Calculated properties

| formula | symmetry | system | method | remark | result |
|---|---|---|---|---|---|
| amorphous 1:4:1 indium-gallium-zinc oxide | - | O atom (bonded to 3 Ga and 1 Zn; 3.94 Å from the defect) at interstitial H (charge -1; as a hydroxyl; nearest metals Ga at 2.3 Å, Ga at 2.5 Å, Ga at 2.5 Å, Ga at 2.9 Å and In at 3.3 Å) | HSE06 on r2SCAN geometries | such values missed their lab check; a learned potential made the glass; metals trap two of the electrons, and in HSE06 such forms are almost never as stable as charge +1; includes a lasting rearrangement of the glass | quadrupole coupling C_Q of ¹⁷O 3.21 MHz |
| reaction ZrCp2Cl* → ZrCp2* + Cl* on Al-terminated D023-ZrAl3(110) | - | - | RPBE//rev-vdW-DF2 | this method puts whole depositions too far uphill | reaction energy (each species adsorbed separately) 0.33 eV |
| GaInZnO₄ | R3m, No. 160 | cobalt dopant on a zinc site, ordered model, charge +1, 4 unpaired electrons, no free-carrier scattering, 1e20 defects/cm³ | HSE06 (partly with r2SCAN force constants) + T-matrix and Boltzmann transport | the same calculation in r2SCAN missed its lab check on dopants that give free carriers; the defect's scattering is probably a little low; leaves out scattering by the defect's spin or reorientation; the change in the bonds probably reaches beyond the atoms calculated; the real, disordered material conducts heat much less well | lattice thermal conductivity at 300 K (perpendicular to c) 25.2 W/(m K); lattice thermal conductivity at 300 K (along c) 16.8 W/(m K) |
| a-InZnO (In:Zn = 1:1) | - | metal with a share of the trapped electrons at interstitial H (charge -1; with two electrons trapped on metals) | LAK on r2SCAN geometries | such values missed their lab check; a learned potential made the glass; most sites may ionize in a larger cell; most sites include a lasting rearrangement of the glass; most sites are probably less stable than at charge +1 | size of the quadrupole coupling C_Q of ⁶⁷Zn (mean over 13 sites where that is Zn) 17.0 MHz; size of the quadrupole coupling C_Q of ⁶⁷Zn (lowest of 13 sites where that is Zn) 9.6 MHz; size of the quadrupole coupling C_Q of ⁶⁷Zn (highest of 13 sites where that is Zn) 29.4 MHz; scatter (1σ) of the size of the quadrupole coupling C_Q of ⁶⁷Zn (over 13 sites where that is Zn) 6.1 MHz |
| thermal atomic layer deposition of Cu on Cu(111) using [CuI]3 and H₂O | - | doses: 10 Pa for 2 s then 100 Pa for 10 s, with 5 s purges | a mean-field microkinetic model on rev-vdW-DF2 (worse than guessing on published processes) | this model missed its lab check; growth may be false or begin too cold, as the functionals may put it too far downhill; by-products leave only because the model's crowding weakens their binding; unlimited, CVD-like growth from an endless supply of gas | net Cu growth per cycle (400 °C) 2.9 atoms/nm² |
| a-InGaO (In:Ga = 1:5) | - | Ga atom (with a share of the trapped electrons; neighbours O at 1.87, 1.91 and 1.96 Å; nearest metal Ga at 2.66 Å; 1.73 Å from the defect) at an O vacancy (charge 0; the missing O was bonded to 1 In and 2 Ga; nearest metals Ga at 1.5 Å, Ga at 1.7 Å, In at 2.2 Å, Ga at 3.5 Å and Ga at 3.6 Å) | r2SCAN ΔSCF | not checked against measurements; a learned potential made the glass | core-level Ga 2p binding-energy shift (relative to its element's mean in the defect-free film) -0.38 eV |
| surface reaction MoBr₄(a) → MoBr₃(a) + Br(a) on the Si termination of tetragonal MoSi₂(112) in the presence of 6.5 preadsorbed Br atoms per nm² | - | 1.24 nm² cell | RPBE//rev-vdW-DF2 | the layer has a lower arrangement that the search missed; the saddle has no imaginary mode on a rigid slab; the surface itself rearranges; the layer rearranges into a higher form than its reference, and a lower one may exist; getting through the layer probably has a higher barrier; it binds differently on the clean surface | energy of the transition state less that on the clean surface, both relative to the gas 5.72 eV |
| OH-terminated α-cristobalite SiO₂(101) with 4.9 single Si-OH groups per nm² | - | band of the bend of OH bonded to Si (mixed with the Si-O stretch of OH bonded to Si; motion of the slab's own bonds; the 3rd highest in wavenumber of 3 such; one mode per cell) at the reacting site after the step O-H* + SiPh(OMe)3 → O-SiPh(OMe)2* + MeOH, 1.6 nm² cell | r2SCAN+rVV10 | the product may have lower forms | share of the named motion in the band 47 % |
| diffusion of the pair of substitutional Ag and a vacancy on Al sites along the Σ5 (210)[001] symmetric tilt grain boundary in L12 Al3Sc | - | - | PBEsol | not checked against measurements | segregation energy from the same defect in bulk Al3Sc (negative if bound) -1.41 eV |
| hydroxylated α-Al2O3(1-102), with 4.1 terminal OH and 4.1 bridging OH per nm² | - | ordered monolayer of the aminosilane C12H29NSi (O-H* + R-SiMe2(NMe2) → O-SiMe2R* + HNMe2, R = octyl), 2.05 molecules per nm², 1 per cell | r2SCAN+rVV10 on rev-vdW-DF2 geometries | not checked against measurements | reaction energy per molecule (from the uncoated surface and the gas, negative if favourable) -1.54 eV |
| Mg3CdTe4 | P-43m | Rh on Mg's site, an ordered alloy | r2SCAN+rVV10 | - | distance from the Rh atom to its nearest neighbour, Te (charge +2) 2.57 Å; displacement of the Rh atom from the lattice site (charge +2) 0.11 Å; distance from the Rh atom to its nearest neighbour, Te (charge 0) 2.68 Å; displacement of the Rh atom from the lattice site (charge 0) 0.00 Å; distance from the Rh atom to its nearest neighbour, Te (charge -1) 2.67 Å; displacement of the Rh atom from the lattice site (charge -1) 0.28 Å |
| In₄NiCa | Cmcm, No. 63 | - | r2SCAN + Boltzmann transport | this method missed its lab check | phonon-limited resistivity at 373 K (along a) 12.2 μΩ cm; phonon-limited resistivity at 373 K (along b) 26.7 μΩ cm; phonon-limited resistivity at 373 K (along c) 19.5 μΩ cm; phonon-limited resistivity at 373 K (averaged over directions) 17.6 μΩ cm |
| bare w-ZnO(10-10) | - | surface Zn atom (bonded to H and 3 O; 0.1 Å above the adsorbate-free surface's top heavy atom) beside reacted Si2H6 (split into H4Si2 (on O and Zn) and 2 × H (on Zn)), coverage 0.75 per nm² | PBEsol ΔSCF on r2SCAN+rVV10 geometries | its lab check passed, but had no case like this; other products may be lower | core-level Zn 2p3/2 binding-energy shift (relative to the substrate's own line) 0.85 eV |
| glassy Ga₂O₃ | - | Ga atom (bonded to 4 O; 3.24 Å from the defect) at an O vacancy holding one H (charge -1; as H on metal; the missing O was bonded to 3 Ga; nearest metals Ga at 1.6 Å, Ga at 1.9 Å, Ga at 2.1 Å, Ga at 3.2 Å and Ga at 3.4 Å) | LAK on r2SCAN geometries | such values missed their lab check; a learned potential made the glass; metals trap two of the electrons | quadrupole coupling C_Q of ⁷¹Ga -16.3 MHz |
| (0001)-oriented GaN with OH (θ = 0.75) and H₂O (θ = 0.25) preadsorbed on separate top Ga atoms, plus HCl adsorbed at an areal density of 3.8 × 10¹⁴ cm⁻² | - | 1.05 nm² cell | r2SCAN+rVV10 | a rebuilt layer, which a real surface needn't reach; the polar slab has an unscreened field; the starting surface has a lower form | mean Bader charge (added Cl bonded to 1 Ga) -0.64 e |
| h-BN-like bulk Zn₀.₆₇Mg₀.₃₃O (layers kept flat) with 8.33% of the cations replaced by Li and 4.17% of the O atoms removed for charge compensation | - | stress-free, one quasi-random Zn28Mg16Li4O46 cell | r2SCAN+rVV10 | - | mean Bader charge of Zn 1.29 e; mean Bader charge of Mg 1.74 e; mean Bader charge of Li 0.89 e; mean Bader charge of O -1.47 e |